We ran RPBE ΔSCF on r2SCAN+rVV10 geometries on a Ru atom (in C9H10O3Ru; bonded to 4 C and O, and to 2 Ru of the surface) of reacted tricarbonyl(2,3-dimethylbutadiene)ruthenium (split into C8H10O2Ru (on Ru) and CO (on Ru)) on pristine ruthenium (0001) substrate (coverage 0.99 per nm²) (remark: its lab check passed, but had no case like this; other products may be lower; less sure for a transition metal in a compound) and found that its EB(Ru 3d5/2) (EF = 0, calibrated to one experimental line) is 280.21 eV and its Ru 3d5/2 relative binding energy (substrate line set to zero) is 0.22 eV.